DFT results

Q: What does r²SCAN+rVV10 give for hexagonal close-packed nickel(10-10) (4.2 Å thick layer)?
A: The magnetization M is 0.82 μ_B/atom.

Q: What does rSCAN give for PbFCl-type praseodymium oxide chloride(100) (P4/nmm) (4.0 Å thick layer)?
A: The magnetization M is 0.67 μ_B/atom.

Task: estimate the GGA-PBE result for bcc elemental iron(110) (Im-3m) (9.8 Å thick layer).
Answer: magnetization M 2.24 μ_B/atom

Task: estimate the GGA-PBE result for EuCd2As2(0001) (P-3m1) (21.8 Å thick layer).
Answer: magnetization M 1.39 μ_B/atom

Task: estimate the WC result for HfCoIrSi2(110) (Cmme) (9.5 Å thick layer).
Answer: magnetization M 0.00 μ_B/atom

Task: estimate the rev-vdW-DF2 result for MnTiI6 (R3).
Answer: magnetization M 0.62 μ_B/atom

Q: What does rSCAN give for TiVO4 (I-4m2)?
A: The magnetization M is 0.17 μ_B/atom.

Q: What does GGA-PBE give for Zr2VZn3 (R-3m)?
A: The magnetization M is 0.10 μ_B/atom.

Task: estimate the GGA-PBE result for a sheet of CrRu2O6 (remark: doubtful).
Answer: magnetization M 0.28 μ_B/atom

Task: estimate the optB88-vdW result for FePt2Ni(110) (Pmmm) (8.6 Å thick layer).
Answer: magnetization M 1.09 μ_B/atom

Task: estimate the DFT-LDA result for CaMnSi (P4/nmm).
Answer: magnetization M 0.54 μ_B/atom

Experiment gives FeB (Pnma) a saturation moment per atom of 0.56 μB (extrapolated to 0 K).
Task: estimate the MS2 result for FeB (iron monoboride) (Pnma).
Answer: magnetization M 0.62 μ_B/atom